Calculated properties

MS0 predicts that TaMoB2 (C2) has a density of states within about 0.4 eV of the Fermi level of 0.335 states/eV per atom.
PBEsol predicts that Zr8Se3S (Imm2, No. 44) has a density of states within about 0.4 eV of the Fermi level of 0.602 states/eV per atom, a shear modulus (Hill average) of 59.91 GPa, a Young's modulus (Hill average) of 153.9 GPa, a highest zone-centre vibration of the computed cell of 292.1 cm⁻¹, an energy of mixing from Zr2S and Zr2Se in the P63/mmc structure of 6.667 meV/atom and a Poisson's ratio (Hill average) of 0.284.
r2SCAN predicts that NbCo2Cu (Immm) has a density of states within about 0.4 eV of the Fermi level of 0.497 states/eV per atom.
vdW-DF2 predicts that TaAu (Cmmm, No. 65) has a density of states within about 0.4 eV of the Fermi level of 0.771 states/eV per atom.